First-principles data

bond-breaking step MoF$_6$* → MoF$_5$* + fluorine adatom on molybdenum (321) with a preadsorbed CO density of 7.2 nm⁻², 1.11 nm² cell; rev-vdW-DF2 (remark: the layer rearranges into a higher form than its reference, and a lower one may exist); d(Mo–F) at the transition state for the bond being cleaved 2.57 Å; imaginary frequency of the transition state (magnitude, rigid slab) 82 cm-1; Bader charge on the adsorbate in the transition state (net) -1.96 e; ZPVE correction to the forward barrier height 0.02 eV